Computed values

formula  space group  system  method  remark  indium-115 isotropic HFC constant [MHz]  anisotropic ¹¹⁵In hyperfine interaction constant b (A∥ = a + 2b) [MHz]
bixbyite In$_2$O$_3$  Ia-3, No. 206  Mo-Si pair (Mo$_{\mathrm{In}}$–Si$_{\mathrm{In}}$), charge +2, spin 1, on the In site with 6 O at a mean 2.19 Å and the In site with 6 O at a mean 2.19 Å, about C1 symmetry, nucleus: In with 6 O at 2.13 to 2.29 Å, 3.34 Å from the atom with the most spin  PBEsol on HSE06 geometries  the isotropic part lacks core polarization  236  2.76